Compound	Symmetry	Method	Remark	Magnetic moment [μ_B/atom]
Rb₅AuBi₂	C2/m, no. 12	r2SCAN	-	0.0
Ra₄SrUO₈	P-1, no. 2	r2SCAN	-	0.0
SnIrS	P2₁/c, no. 14	r2SCAN+rVV10	-	0.0
Ag₂PtCl₆	R-3, no. 148	PBE	-	0.0
stannite Cu₂ZnGeTe₄	-	HSE06	-	0.0
Tl₃Fe₃V₂O₁₁	P1, no. 1	r2SCAN	-	0.3
Mn2Pt	Pnma	r2SCAN	-	0.1
ScF₃	P-3m1, no. 164	r2SCAN	-	0.0
LiBeBO₃	P-6c2, no. 188	r2SCAN	-	0.0
NaLaS₂	R-3m, no. 166	HSEsol	-	0.0
cubic Ag₂O	Pn-3m, no. 224	HSE06	-	0.0
BaBeGe₂Te₆	P1, no. 1	r2SCAN	-	0.0
LiYCo4	F-43m	r2SCAN	-	1.0
CsLi₄F₅	P-42m, no. 111	PBE	-	0.0
ScFe4Si2	Pnnm	r2SCAN	-	0.0
Fe₂Se₅	Cmm2, no. 35	r2SCAN	-	0.0
LuAlO₃	C2/c, no. 15	PBE	-	0.0
KAgF₂	R-3m, no. 166	r2SCAN	-	0.0
Fe₂SbSe₄Cl	C2/c, no. 15	r2SCAN+rVV10	-	0.0
Pt₆Ga₂Al₇	R-3, no. 148	r2SCAN	-	0.0
hexagonal Na3P	P63/mmc	LAK	-	0.0
Nb2C	P-3m1	r2SCAN+rVV10	-	0.0
CsPH₂	Cmcm, no. 63	r2SCAN	-	0.0
Chevrel-phase BaMo₆S₈	-	r2SCAN	-	0.1
Rb₂Ta₄O₁₁	C2/m, no. 12	r2SCAN	-	0.0
CuAuBr₄	C2, no. 5	r2SCAN+D4	-	0.0
Zr₃V₂Ir₁₅	P4/mmm, no. 123	PBE	-	0.0
Cu2ZnSiSe4	Pmn21	r2SCAN+rVV10	-	0.0
Na₅Cu₄O₉	P-1, no. 2	r2SCAN	the magnetic order is undecided	0.2
Y₃Rh₂Si₃	Cmcm, no. 63	r2SCAN	-	0.0
LiCuAl₂Se₄	I-4, no. 82	r2SCAN+rVV10	-	0.0
MgNiTi₂O₆	R-3, no. 148	r2SCAN+U	the magnetic order is undecided	0.2